DFT results

bilayer of GaSe-type Ga2SeTe (Se-Ga-Ga-Te from the bottom) on ZrSe2 sliding from AbC AbbA to AbC BccB stacking, atomic planes listed from the bottom, A/B/C for anions, layers strained to share one in-plane unit cell | LDA (remark: not checked against measurements; rough, as the gap is nearly or fully closed) | change in the electrostatic potential step (vacuum above minus below): -32.2 mV | switchable 2D polarization (half the magnitude of the change in the vertical dipole per area): 0.142 pC/m | sliding barrier (out of AbC AbbA stacking): 37.94 meV per unit cell | sliding barrier per area (out of AbC AbbA stacking): 3.052 meV/Å² | sliding barrier (out of AbC BccB stacking): 4.54 meV per unit cell | peak interlayer shear stress (out of AbC AbbA stacking): 585 MPa